HSE06 predicts that rhombohedral LiLuO2 (R-3m) has a formation energy per atom of -2.94 eV atom⁻¹.
r²SCAN predicts that Re2N (P63/mmc) has a formation energy per atom of -0.05 eV atom⁻¹. When Re2N (phase not stated) is measured, the formation enthalpy is 4.1 kJ/mol (298 K).
r²SCAN predicts that Sr7Ti2O11 (C2/m) has a formation energy per atom of -3.20 eV atom⁻¹.
HSE06 gives orthorhombic Ba2Sr(O2)3 (Immm) a formation energy per atom of -1.90 eV atom⁻¹.
r²SCAN predicts that Sc3Ti2Pt3 (P63/mcm) has a formation energy per atom of -1.04 eV atom⁻¹.
r2SCAN+rVV10 gives RbI (P63/mmc) a formation energy per atom of -1.69 eV atom⁻¹. As measured, RbI (Fm-3m) has a formation enthalpy of -328.4 kJ/mol (298 K).
r²SCAN gives rhombohedral V3N2 (R-3c) a formation energy per atom of -1.15 eV atom⁻¹.
r²SCAN predicts that MgAgAs-type LuAuSn has a formation energy per atom of -0.88 eV atom⁻¹.